DFT results

InGaZnO4 in R3m by LDA => lattice parameter along the a axis 3.278 angstrom, lattice parameter c 25.48 angstrom, mass per unit volume 6.593 g cm⁻³, average distance from each atom to its closest neighbor 1.960 angstrom, minimum distance from In to its nearest neighbors 2.165 angstrom, d_max from In to its first coordination shell 2.172 angstrom; vs measured: InGaZnO4 (R-3m): density = 6.1 g/cm³ (single crystal, epitaxial film, X-ray reflectivity)
GeSi2N4 in Cc, (001) plane strained biaxially by +2% by GGA-PBEsol => lattice parameter along the a axis 6.693 angstrom, unit cell dimension b 9.546 angstrom, lattice parameter c 5.698 angstrom, mass per unit volume 4.163 g cm⁻³, average distance from each atom to its closest neighbor 1.770 angstrom, minimum distance from Ge to its nearest neighbors 1.837 angstrom
TiW in Cmmm, uniaxially strained by -3% along [010] by GGA-PBEsol => lattice parameter along the a axis 3.173 angstrom, unit cell dimension b 4.369 angstrom, lattice parameter c 4.474 angstrom, mass per unit volume 12.41 g cm⁻³, average distance from each atom to its closest neighbor 2.700 angstrom, minimum distance from Ti to its nearest neighbors 2.700 angstrom
TaW6 in I4/mmm, -1.5% biaxial strain in the (001) plane by GGA-PBE => lattice parameter along the a axis 3.150 angstrom, lattice parameter c 22.74 angstrom, mass per unit volume 18.89 g cm⁻³, average distance from each atom to its closest neighbor 2.742 angstrom, minimum distance from W to its nearest neighbors 2.733 angstrom, d_max from W to its first coordination shell 2.791 angstrom